Computed values

Q: What does PBEsol + Boltzmann transport with a constant mean free path give for SrAuIn [Pnma] (r2SCAN structure, axes b < a < c) (remark: the same calculation in r2SCAN missed its lab check; the mean Hall coefficient's sign depends on the scattering that is assumed)?
A: The ordinary R_H at 295 K (H ∥ a, low-field limit, negative if electron-like) is -0.816 ×10⁻¹⁰ m³/C, the normal Hall coefficient at 295 K (low field along b, negative for n-type conduction) is -2.51 ×10⁻¹⁰ m³/C, the initial slope dρ_H/dB of the ordinary Hall resistivity at 295 K for B ∥ c (negative if electron-like) is 1.09 ×10⁻¹⁰ m³/C and the direction-averaged initial slope dρ_H/dB of the ordinary Hall resistivity at 295 K (negative if electron-like) is -0.744 ×10⁻¹⁰ m³/C.

Q: What does r²SCAN+rVV10 give for bis(ethylbenzene)molybdenum adsorbed on a full inhibitor layer of pyridine (bound by pyridine → C5H4N* + ½ H2; 4.6 per nm²) on clean molybdenum (110) surface (surface cell area 1.54 nm²)?
A: The minimum C(molecule)–H(inhibitor) distance is 2.56 Å, the vertical distance of the precursor's Mo above the undisturbed layer's highest heavy atom is 3.2 Å and the net Bader charge on the adsorbed molecule is 0.01 e.